First-principles data

| crystal | symmetry | system | functional | remark | surface formation energy [J/m^2] |
|---|---|---|---|---|---|
| Co1 Ni2 Pt3(100) | #12 | film thickness 19.4 Å | EAM (force field) | - | 2.36 |
| Al2 La1 Pd5(100) | #139 | film thickness 8.3 Å | r²SCAN | - | 1.43 |
| Fe5Ni | C2/m | (010) surface, 14.6 Å film | HSE06 | not the ground state; doubtful: it includes the strain energy of another functional's geometry | 0.47 |
| Cu1 Hf1 Sc2(110) | #123 | film thickness 8.9 Å | LDA | doubtful: it includes the strain energy of another functional's geometry | 1.60 |
| IrBiSb | P21/c | (100) surface, 18.3 Å film | HISS+SOC | doubtful: it includes the strain energy of another functional's geometry | 0.93 |
| B1 Y1(100) | #63 | film thickness 7.0 Å | PBEsol | - | 1.77 |
| Ge2 Ni7 Si1(100) | #139 | film thickness 5.4 Å | PBEsol | - | 1.92 |
| stannous telluride (SnTe) | #194 | (11-20) slab, film thickness 10.8 Å | PBEsol | - | 0.37 |
| La1 Pd1 Rh1 Si2(100) | #119 | film thickness 6.2 Å | r²SCAN | - | 1.44 |
| Co2Ag3Cu | P3m1 | (11-20) surface, 5.4 Å film | PBEsol | - | 1.32 |
| ordered Ga0.4Al0.6P0.2As0.8(11-20) | #160 | film thickness 8.0 Å | LDA | doubtful: it includes the strain energy of another functional's geometry | 0.87 |
| Cu2 Rh1 Sc3(10-10) | #164 | film thickness 3.9 Å | SevenNet-l3i5 (machine-learned potential) | - | 1.09 |